First-principles data

When Sc$_{2}$AuSi (space group Amm2) is calculated with DFT-r2SCAN, the shear modulus is 55.6 GPa, the Young's modulus is 142 GPa, the Poisson ratio is 0.27, the density is 6.68 g/cm³, the hydrostatic bulk modulus is 102 GPa and the universal anisotropy index is 0.73.